Calculated properties

DFT (r2SCAN) run on Mn at the coincidence interface between Ru(0001) and β-Si₃N₄(0001), 1.58 nm² of interface per solute atom, surface cell ratio 25:3, relative rotation 30°, residual Si₃N₄ strain 2.6% / 2.6% (remark: not checked against measurements; an idealized interface, with no sites tried inside the Si3N4) finished: segregation energy from a substitutional site in bulk Ru (negative if bound) (most stable site) = -0.77 eV
r²SCAN-D4//ωB97X-D3(BJ) run on homogeneous gas reaction MoOCl₄ + BCl₃ → Mo(BCl₂O)Cl₅ (addition route) (remark: not checked against measurements) finished: reaction enthalpy at 298 K = 5.8 kJ/mol
LC-ωPBE-D3(BJ)/SMD//B3LYP-D4 run on aqueous cleavage of the Si-Si bond of SiH-Si at a corner of a ten-atom cage cut from silicon and capped with H, as on a (111) face (a cluster model of silicon) by F⁻, 3 extra explicit H2O, [etchant] = 1 M, associative pathway (remark: this method missed its lab check; the change with temperature is unreliable) finished: log10 of the Eyring rate per bond in s⁻¹ (80 °C, 1 mol/L of etchant) = -8.3
RPBE//r²SCAN+rVV10 run on (OH + H)/GaN(101̄0) (1 OH per top Ga site, 1 H per top N site), etch step *Ga + *OH + HF(g) + HF(g) → *Ga-F + HF(g) + H2O(g) (HF turning OH into H2O, with a second HF as the proton's relay), in-plane cell area of 0.99 nm² (remark: not checked against measurements; a higher saddle may lie on the way; the saddle covers only a later part of the step) finished: activation barrier (from the start of the path) = 0.30 eV, transition-state energy (relative to the separated reactants) = -0.42 eV, overall barrier (largest rise from any state to a later one, desorption included) = 0.40 eV
DFT (r2SCAN) run on fcc Al(111) / Si-terminated fluorite CoSi2(111) junction, stacking from bottom to top, 7:4 coincidence cell, strain ≤ 0.3%, close-packed rows rotated by 19° from one crystal to the next (remark: an idealized interface) finished: interlayer spacing (between the lower Al and the upper CoSi2) = 1.70 Å, shortest Al-Si distance (between the lower Al and the upper CoSi2) = 2.57 Å, shortest Al-Co distance (between the lower Al and the upper CoSi2) = 2.32 Å
ωB97M-V//ωB97X-D3(BJ) run on dissociative attachment process e + CF₃OCF₃ → F + CF₃OCF₂⁻ in the gas phase, parent molecule: bis(trifluoromethyl) ether (remark: not checked against measurements) finished: thermochemical threshold energy at 0 K = 3.13 eV
transition-state theory on CCSD(T)//PBE0-D3(BJ) run on gas-phase reaction In(OMe)3 + H2S → In(OMe)2(SH) + MeOH (remark: not checked against measurements; the reactants first form a complex; the barrier from the reactants' complex may be much higher) finished: log10 of the rate per molecule in s⁻¹ under 100 Pa of the co-reactant (200 °C) = 6.8, log10 of the rate per molecule in s⁻¹ under 100 Pa of the co-reactant (300 °C) = 6.0, log10 of the rate per molecule in s⁻¹ under 100 Pa of the co-reactant (400 °C) = 5.5
DFT (r2SCAN) run on additional aluminum atom in the amorphous W₂N matrix, initially placed in the largest voids and relaxed, averaged over sites (remark: a learned potential made the glass) finished: Bader charge of Al (at the easiest hop's saddle) = 2.10 e, Bader volume of Al (at the easiest hop's saddle) = 5.4 Å³, magnetic moment of Al (at the easiest hop's saddle) = 0.0 μB, distance from Al to its nearest atom (at the easiest hop's saddle) = 1.88 Å
r²SCAN-D4//ωB97X-D3(BJ) run on gas-phase dissociative electron attachment e⁻ + cyclohexene → C6H9 (SMILES [CH]1C=CCCC1) + H⁻ (remark: not checked against measurements) finished: thermochemical threshold energy at 0 K = 2.56 eV
DD-RSH-CAM run on ZnInGaO4 in R3m, Cr on Zn's site finished: distance from the Cr atom to its nearest neighbour, O (charge +4) = 1.61 Å, displacement of the Cr atom from the lattice site (charge +4) = 0.19 Å, distance from the Cr atom to its nearest neighbour, O (charge +3) = 1.65 Å, displacement of the Cr atom from the lattice site (charge +3) = 0.03 Å, distance from the Cr atom to its nearest neighbour, O (charge +2) = 1.78 Å, displacement of the Cr atom from the lattice site (charge +2) = 0.14 Å
DFT-PBEsol run on HfO₂:Sc (Pca2₁, 6.25% cation-site substitution, 1.56% of O sites vacant for charge balance), (001)-oriented film, ε = -1% (biaxial), one Hf₃₀Sc₂O₆₃ special quasirandom structure, monodomain, x1 along the long cell axis, x3 along P referenced to fluorite (remark: not checked against measurements) finished: piezoelectric constant e33 = -0.91 C/m², piezoelectric constant e31 = -0.98 C/m², piezoelectric constant e32 = -1.29 C/m², piezoelectric constant e15 = -0.09 C/m², piezoelectric constant e24 = 0.72 C/m²
PBE0-D3(BJ)/SMD//B3LYP-D4 run on aqueous GeH(GeH₃)₂–H + H2O reaction (Ge–H cleavage, germanium cluster model), +3 explicit H2O, pure H2O, direct, no adduct (remark: this method missed its lab check) finished: Gibbs energy of the reactant complex relative to the separated reactants (25 °C) = 20.3 kJ/mol, Gibbs energy of the transition state relative to the separated reactants (Ge-O forms, Ge-H breaks and 4 H transfers, 25 °C) = 177.6 kJ/mol, Gibbs energy of the product complex relative to the separated reactants (25 °C) = 25.1 kJ/mol
PBE0-D3(BJ)//ωB97X-D3(BJ) run on the gas-phase dissociative ionization e⁻ + BCl3(NH3) → BCl3 + NH3⁺ + 2 e⁻ (remark: not checked against measurements) finished: thermochemical threshold energy at 0 K = 11.05 eV
DFT-PBEsol run on single Pt adatom on a pseudomorphic Pt overlayer one atomic layer thick on Ir(111) (remark: the same calculation in r2SCAN+rVV10 missed its lab check on metal adatoms; the added element's arrangement is assumed) finished: adsorption energy from the free atom (negative if bound) = -4.744 eV
r²SCAN on HSE06 geometries run on Si-I, substitutional arsenic impurity paired with interstitial nitrogen, charge +1, spin 1/2, about C1 symmetry, nucleus: As with 4 Si at 2.40 to 2.42 Å, part of the defect, 4.57 Å from the atom with the most spin (remark: this charge is never the stable one; rough, as it's sensitive to the k-mesh; the isotropic part lacks core polarization; in a test radical the isotropic part was over 25% off the all-electron value) finished: isotropic ⁷⁵As hyperfine coupling a = 1.41 MHz, axial ⁷⁵As hyperfine coupling b (A∥ = a + 2b) = 2.09 MHz
rev-vdW-DF2 run on surface reaction cyclo[C(CH₂CH₃)(SiI)CHCHCHCH](ads) → EtCp(ads) + SiI(ads) on NiSi(111) with mixed Ni/Si termination (remark: this method missed its lab check) finished: activation barrier from the adsorbed reactant = 0.73 eV
rev-vdW-DF2//r²SCAN+rVV10 run on bare Ru(0001), reaction [CHO2]* + Hf(NMe2)4 → NMe2* + [CHO2]Hf(NMe2)3* (Hf(NMe2)4 = tetrakis(dimethylamido)hafnium) at a full inhibitor layer of HCOOH (bound by HCOOH → CHO2* + ½ H2; 7.6 per nm²), less one molecule per cell,, 1.57 nm² cell (remark: not checked against measurements) finished: reaction energy (from the separated reactants to the adsorbed products) = -0.65 eV
DFT (r2SCAN) run on TiSi₂ in Fddd, #70, self-supporting film (orientation (001), thickness 0.85 nm), a < b < c setting, 4 atomic planes, 300 K, I ∥ [11̄0] (remark: not checked against measurements) finished: ballistic conductance per width = 6.77 G₀/nm, ballistic conductance per cross-sectional area = 0.616 ×10¹⁵ S/m², ratio to the bulk's ballistic conductance per area = 0.990, ratio to the bulk's conductivity (at the same constant relaxation time) = 0.588
DFT (r2SCAN) run on RuAl in Pm3̄m, #221, self-supporting film (orientation (110), thickness 2.95 nm), thickness: 14 atomic layers, adsorbate: N (ordered, top side only), coverage: 7.9 atoms/nm² (remark: magnetic here, unlike the bulk, perhaps spuriously) finished: relaxed interlayer spacing (layers 1 and 2 from the top) = 2.157 Å, relaxed interlayer spacing (layers 2 and 3 from the top) = 2.098 Å, relaxed interlayer spacing (layers 3 and 4 from the top) = 2.114 Å
ωB97X-D3(BJ) run on gaseous TaOCl, name: chlorooxotantalum (remark: a ground state's spin is unsure; lacks the spin-orbit correction) finished: Ta-O distance = 1.695 Å, Ta-Cl distance = 2.278 Å, Cl-Ta-O angle = 113 degrees
r²SCAN-D4//PBE0-D3(BJ) run on gas-phase reaction Sc(EtCp)3 → Sc(EtCp)2 + EtCp (remark: not checked against measurements) finished: bond dissociation enthalpy at 298 K = 275.4 kJ/mol
DFT (r2SCAN) run on Cu in Fm3̄m, #225, free-standing wire, 0.99 nm across and running along [111],, 42-atom repeat unit finished: share of the bulk's bonds lost in the ideal cut (bonds of up to 3.03 Å) = 25 %, share of undercoordinated atoms in the ideal cut = 71 %
HISS run on an O vacancy near the interface of HfO2/SiO2 on Si(001), 0.1 Å into the amorphous SiO2 from interface 1, the upper (001) face of Si against SiO2, at a site bonded to 2 Si, Fermi level at the VBM of Si, against O2 molecules (remark: one site in one model; not checked against measurements) finished: formation energy (charge 0) = 4.82 eV, formation energy (charge -1) = 8.31 eV, formation energy (charge -2) = 10.20 eV
r²SCAN+rVV10//rev-vdW-DF2 run on conversion of adsorbed Al(CH₃)₃ and adsorbed ScCl₃ into adsorbed Al(CH₃)₃Cl and adsorbed ScCl₂ on Al/Sc-terminated Al₃Sc(111) (remark: this method puts whole depositions too far uphill; an adsorbate has partly split) finished: reaction energy (each species adsorbed separately) = 1.12 eV
r²SCAN+rVV10 run on cluster of 5 Bi atoms on Ta(110), adsorption only, no surface reaction (remark: this method missed its lab check; a larger cell may hold a lower, longer shape) finished: energy of the heaped or upright form less the flat-lying form = 5.32 eV
DFT (r2SCAN) run on amorphous ternary oxide containing gallium and zinc in a mole ratio of 1 to 1, Zn atom (neighbours O at 1.80, 1.88 and 1.98 Å; nearest metal Zn at 2.71 Å; 2.51 Å from the defect) at an O vacancy (charge +2; the missing O was bonded to 2 Ga and 2 Zn; nearest metals Ga at 1.8 Å, Ga at 2.4 Å, Zn at 2.5 Å, Zn at 2.8 Å and Zn at 2.8 Å) (remark: such values missed their lab check; a learned potential made the glass; includes a lasting rearrangement of the glass) finished: quadrupole coupling C_Q of ⁶⁷Zn = 55.6 MHz, field-gradient asymmetry η = 0.48
transition-state theory on r²SCAN+rVV10 run on amorphous Al₂O₃ with 7.2 OH/nm², reaction O-H* + Hf(MeCp)2Me2 → O-Hf(MeCp)2Me* + CH4 (Hf(MeCp)2Me2 = dimethylbis(methylcyclopentadienyl)hafnium), 2.22 nm² periodic slab, gas held at 10 Pa (remark: this method missed its lab check on sticking probabilities; includes a surface proton's move; one patch of a glass that a learned potential made; the slab has a lower form) finished: log10 of the net rate per site in s⁻¹, ignoring competing reactions (150 °C) = 4.1, log10 of the net rate per site in s⁻¹, ignoring competing reactions (250 °C) = 3.9, log10 of the net rate per site in s⁻¹, ignoring competing reactions (350 °C) = 3.0, log10 of the net rate per site in s⁻¹, ignoring competing reactions (450 °C) = 2.2
transition-state theory on rev-vdW-DF2//r²SCAN+rVV10 run on amorphous Ta₂O₅ with 4.7 OH/nm², reaction [C4H9O3P]H* + MoCl5 → [C4H9O3P]MoCl4* + HCl at a full inhibitor layer of butylphosphonic acid (bound by BuPO3H2 + OH* → PC4H10O3* + H2O; 4.7 per nm²), 1.27 nm² periodic slab, gas held at 10 Pa (remark: not checked against measurements; an unconfirmed saddle; one patch of a glass that a learned potential made; the slab has a lower form; with estimated vibrations) finished: log10 of the net rate per site in s⁻¹, ignoring competing reactions (250 °C) = -19.0, log10 of the net rate per site in s⁻¹, ignoring competing reactions (400 °C) = -14.7, log10 of the net rate per site in s⁻¹, ignoring competing reactions (550 °C) = -12.0
r²SCAN+rVV10 run on M-phase (P21/c) ZrO₂ (011) film with 8 layers of metal ions and vacuum on both sides, +3% in-plane biaxial strain, unpassivated (remark: not checked against measurements; the k-mesh can miss a band edge) finished: ionisation energy (mean of both faces) = 6.29 eV, electron affinity (mean of both faces) = 2.20 eV, calculated band gap (counting any surface states) = 4.09 eV
r²SCAN+rVV10 run on SiH₄ on an AlN(0001) slab with 75% as many F as top Al atoms, coverage 1.00 × 10¹⁴ cm⁻², molecular state (remark: the slab has an unscreened polarization field; a bond of the surface opens) finished: shortest bond from adsorbate H to surface Al = 1.75 Å, largest change in Si-H bond length on adsorption = 0.062 Å
rev-vdW-DF2 run on elementary step CH₃OH* + * → CH₃* + OH* on Mo(110) (remark: this method missed its lab check; a lower path, on which other bonds change too, may exist) finished: activation barrier from the adsorbed reactant = 1.03 eV, energy of the transition state relative to the gas-phase reactant = 0.19 eV
ωB97X-D3(BJ) run on gaseous CrOCl3⁻, triplet, anion of: trichlorooxochromium finished: zero-point energy = 0.193 eV, lowest harmonic wavenumber = 102 cm-1, highest harmonic wavenumber = 1102 cm-1